First-principles data

Measurements on Sb2Se3 (Pnma) at ambient pressure find a band gap of 1.2 eV (300 K). We ran PBE+D3(BJ) on Sb₂Se₃ (space group No. 15) (2 GPa) (remark: doubtful: the gap is so narrow that the bands may be crossed or inverted) and found that its calculated Eg is 0.13 eV.

We ran PBE on Lu3CuS3Te2 (space group P-62m) (+3% biaxial strain in the (10-10) plane, other dimensions held) and found that its calculated Eg is 1.46 eV.

When GeSi₅ (space group No. 156) is calculated with r2SCAN, the a is 3.871 Å, the cell length c is 9.479 Å, the calculated density is 2.877 g/cm^3 and the nearest-neighbor distance averaged over all atoms is 2.360 Å.

When In₄AlN₅ (space group No. 12) (biaxially strained by -1% in the (001) plane) is calculated with PBEsol, the directionally averaged hole effective mass (harmonic mean) is 0.497 m0, the energy relative to the unstrained structure is 2.842 meV atom⁻¹ and the average in-plane normal stress (+ tensile, − compressive) is -3.735 GPa.

When Ge₂ZrSiO₆ (space group No. 123) is calculated with LDA, the calculated density is 5.253 g/cm^3, the nearest-neighbor distance averaged over all atoms is 1.983 Å, the a is 3.920 Å, the cell length c is 7.418 Å and the Si-site bond length averaged over the 6 nearest neighbours is 1.854 Å.

As measured, LaAlO3 (perovskite, R-3c) has a formation enthalpy of -1801.6 kJ/mol (298 K). We ran PBE on LaAlO₃ (space group No. 156) and found that its formation enthalpy is -2.73 eV per atom.

We ran PBE+D3(BJ) on α-ZnCl₂ (remark: without LO-TO splitting) and found that its top zone-centre optical mode is 295 cm⁻¹.

We ran HSE06 on MgGeN₂ (space group No. 156) (-0.8% [0001] uniaxial strain) (remark: doubtful: it includes the strain energy of another functional's geometry) and found that its energy relative to the unstrained structure is -1.197 meV atom⁻¹.